Calculated properties

Compound & Symmetry & Functional & Result \\
\hline
cubic In2 N1 O1 Sc6 & No. 225 & r2SCAN & ⟨q$_{Bader}$⟩(Sc) 1.41 e; ⟨q$_{Bader}$⟩(In) -2.37 e; ⟨q$_{Bader}$⟩(O) -1.60 e; ⟨q$_{Bader}$⟩(N) -2.12 e \\
tetragonal Ga3 Mg1 Y4 & No. 123 & r2SCAN & ⟨q$_{Bader}$⟩(Y) 1.34 e; ⟨q$_{Bader}$⟩(Mg) 0.06 e; ⟨q$_{Bader}$⟩(Ga) -1.81 e \\